DFT results

Compound; Space group; Method; Result
Pt₃Cr₅; Cmmm; r2SCAN; closest Cr–Pt contact distance 2.66 Å
Ba₃PN; Pmc2₁; r2SCAN+rVV10 shifted to the HSE06 gap; "n (E ∥ a, λ = 589 nm) 3.12; nb(589 nm) 3.20; nc(589 nm) 3.14"